Q: What does HSE06 give for N-on-O substitutional defect near the amorphous HfO₂/amorphous In₃GaZn₂O₈ heterointerface (a-In₃GaZn₂O₈ side of interface 1, d = 6.4 Å) (remark: one site in one model; includes a wider rearrangement of the stack; its depth differs with its charge; this method missed its lab check)?
A: The transition level above valence band of amorphous In3GaZn2O8 (+5/+4) is 1.07 eV.